Calculated properties

Rb2Zn(CO3)2 (space group C2/m, no. 12)
functional: r2SCAN
electron m* (∥ b): 0.44 m0
effective electron mass at 22° to the [101] direction: 1.6 m0
effective electron mass at 11° to the [10−1] direction: 2.6 m0

BaPr2PdO5 (space group P4/mbm, no. 127)
functional: r2SCAN
me* in the ab plane: 3.1 m0
electron mass parallel to the c-axis: 3.7 m0

FeAl2I8 (space group C2/m, no. 12)
functional: r2SCAN+U+rVV10
effective electron mass at 17° to the [10−1] direction: 22 m0

Sn4Te3S (space group Pmn21)
functional: r2SCAN+rVV10
conduction-band effective mass along a: 0.16 m0
electron mass parallel to the c-axis: 0.29 m0
electron m* (∥ b): 0.42 m0

Ba3CaCo2O8 (space group P-3m1, no. 164)
functional: r2SCAN+U
me* in the ab plane: 36 m0
electron mass parallel to the c-axis: 3.9 m0

AgMg(CO3)2 (space group P-1)
functional: r2SCAN
electron mass 5° off the a-axis: 4.2 m0
effective electron mass at 5° to the [01−1] direction: 14 m0

La2O2Te (space group I4/mmm)
functional: r2SCAN
me* in the ab plane: 1.5 m0
electron mass parallel to the c-axis: 3.1 m0

Ca3Al2N4 (space group Pnnm, no. 58)
functional: r2SCAN
conduction-band effective mass along a: 0.25 m0
electron mass parallel to the c-axis: 0.52 m0
electron m* (∥ b): 0.68 m0

Cs3CaGe2Br9 (space group P-3m1)
functional: r2SCAN+rVV10
me* in the ab plane: 0.41 m0
electron mass parallel to the c-axis: 0.60 m0

K2(O2)F2 (space group P2_1/c, no. 14)
functional: r2SCAN
electron mass parallel to the c-axis: 3.8 m0
electron m* (∥ b): 16 m0

Ca3Cu2Si4O14 (space group C2/c)
functional: r2SCAN
electron effective mass in a direction tilted 4 degrees from the c axis: 5.8 m0
electron m* (∥ b): 31 m0
me* (4° from a*): 41 m0

Ba3Sc2H2O5 (space group I4/mmm, no. 139)
functional: r2SCAN
me* in the ab plane: 2.1 m0
electron mass parallel to the c-axis: 18 m0

TlY(CO3)2 (space group C2/c)
functional: r2SCAN
me* (11° from a*): 1.1 m0
electron m* (∥ b): 1.7 m0
electron effective mass in a direction tilted 11 degrees from the c axis: 5.5 m0

TlC3H2Se (space group P-1, no. 2)
functional: r2SCAN
electron effective mass at 9° from the b axis: 0.29 m0
effective electron mass at 18° to the [1−11] direction: 1.4 m0
me* (18° from a*): 3.4 m0

KAgCl2 (space group Cmcm)
functional: r2SCAN+rVV10
conduction-band effective mass along a: 0.41 m0
electron mass parallel to the c-axis: 0.44 m0
electron m* (∥ b): 0.47 m0

ternary skutterudite Ge3Ir2S3
functional: r2SCAN
me* in the ab plane: 3.1 m0
electron mass parallel to the c-axis: 1.0 m0

HoYAc2O6 (space group P2_1/c, no. 14)
functional: r2SCAN
conduction-band effective mass normal to the (001) plane: 0.35 m0
electron m* (∥ b): 0.38 m0
conduction-band effective mass along a: 0.39 m0

Sr3In2Cl8 (space group C2/m, no. 12)
functional: r2SCAN+rVV10
electron m* (∥ b): 0.54 m0
effective electron mass at 23° to the [101] direction: 0.62 m0
effective electron mass at 17° to the [10−1] direction: 0.82 m0

silver(I) chromate (space group I-42m, no. 121)
functional: r2SCAN
me* in the ab plane: 1.2 m0
electron mass parallel to the c-axis: 0.61 m0

TlBrO4 (space group Pnma, no. 62)
functional: r2SCAN
conduction-band effective mass along a: 0.97 m0
electron m* (∥ b): 1.0 m0
electron mass parallel to the c-axis: 3.4 m0

aluminum metaphosphate (space group Cc, no. 9)
functional: r2SCAN
effective electron mass at 3° to the [10−1] direction: 0.54 m0
conduction-band effective mass normal to that direction: 0.53 m0

C22H32N2O5 (space group P1, no. 1)
functional: r2SCAN+rVV10
conduction-band effective mass along a: 1.2 m0
effective mass of electrons (3° from the normal to the a–c plane): 14 m0

C28H14Cl2N4 (space group P-1)
functional: r2SCAN+rVV10
conduction-band effective mass along a: 0.38 m0
electron effective mass at 3° from the b axis: 4.6 m0

Ba3La3Ti4NbO18 (space group R3m, no. 160)
functional: r2SCAN
me* in the ab plane: 1.7 m0

PbCrSn2Cl8 (space group P-1, no. 2)
functional: r2SCAN+U+rVV10
effective mass of electrons (15° from the normal to the a–c plane): 7.0 m0
electron m* at 4° relative to the a–b plane normal: 9.3 m0
electron mass 15° off the a-axis: 21 m0

Y2In3NpTe6 (space group C2/m)
functional: r2SCAN+rVV10
conduction-band effective mass along a: 0.40 m0
electron m* (∥ b): 0.48 m0
conduction-band effective mass normal to the (001) plane: 3.5 m0

Pu(NO2)3 (space group R3m)
functional: r2SCAN
me* in the ab plane: 12 m0
electron mass parallel to the c-axis: 21 m0

Na2PrErSe4 (space group P2/m, no. 10)
functional: r2SCAN+rVV10
electron m* (∥ b): 0.42 m0
me* (3° from a*): 0.49 m0
electron effective mass in a direction tilted 3 degrees from the c axis: 0.75 m0

Hg2BrCl (space group I4mm)
functional: r2SCAN+rVV10
me* in the ab plane: 0.94 m0
electron mass parallel to the c-axis: 0.22 m0

Sm3SbO3 (space group C2/m, no. 12)
functional: r2SCAN
electron m* at 20° relative to the a–b plane normal: 1.3 m0
electron m* (∥ b): 1.4 m0
electron mass 20° off the a-axis: 5.1 m0

Cs3RbCo2Br8 (space group P-3m1, no. 164)
functional: r2SCAN+U+rVV10
me* in the ab plane: 29 m0

C14H26N2O8 (space group C2, no. 5)
functional: r2SCAN+rVV10
electron mass parallel to the c-axis: 3.2 m0